compound, symmetry, theory, energy of formation [eV/atom], lab value
LuRuH, P4/mmm, r²SCAN+rVV10, -0.54, -
YCd2AuS4, P-3m1, r²SCAN+rVV10, -1.14, -
Ga2Al3Ge4, P-3m1, r²SCAN, 0.29, -
potassium calcium chloride (KCaCl3), Pm-3m, r²SCAN+rVV10, -2.57, "KCaCl3 (orthorhombic, Pnma): formation enthalpy -1244.3 kJ/mol (298 K)"